First-principles data

| formula | system | functional | remark | E<sub>v</sub> of the slab's upper half relative to E<sub>vac</sub> [eV] | vacuum-referenced CBM projected on the upper half of the slab [eV] |
|---|---|---|---|---|---|
| initially bare bixbyite-type Y<sub>2</sub>O<sub>3</sub>(111) after O → 2 Br exchange at 6.2 O sites per nm² | 1.94 nm^2 surface supercell | r2SCAN+rVV10 | a rebuilt layer, which a real surface needn't reach | -7.66 | -4.02 |
| initially clean anatase TiO<sub>2</sub>(001) after adsorption of 5.5 HBr/nm² | 1.28 nm^2 surface supercell | r2SCAN+rVV10 | a rebuilt layer, which a real surface needn't reach; the starting surface has a lower form | -7.12 | -5.83 |
| F-covered GaN(10-10) at a coverage of 8.1 F atoms/nm², starting from the clean surface | 0.99 nm^2 surface supercell | r2SCAN+rVV10 | a rebuilt layer, which a real surface needn't reach | -7.28 | -4.60 |